Calculated properties

We ran HISS on O vacancy near the amorphous HfO2/amorphous InGa3Zn2O8 interface (a-HfO2 side, 2.0 Å from interface 2, site with 3 Hf nearest neighbors) (remark: one site in one model; one charge is only metastable; not converged with the cell's size; a charge may be bound only by the small cell; a lower structure may be missing; the same calculation in HSE06 missed its lab check) and found that its transition level above valence band of amorphous InGa3Zn2O8 (+2/0) is 4.51 eV.
We ran TASK on an O vacancy near the interface of amorphous Al2O3 on amorphous InGa3Zn2O8 (3.0 Å into the amorphous Al2O3 from interface 1, at a site bonded to 3 Al) (remark: one site in one model; a nearby site is lower; a lower state of another sort isn't counted; a lower structure may be missing; the same calculation in HSE06 missed its lab check) and found that its transition level above valence band of amorphous InGa3Zn2O8 (+2/0) is 2.24 eV.